[r2SCAN] V2AuGa [No. 129]: formation energy from the elements = -0.19 eV atom⁻¹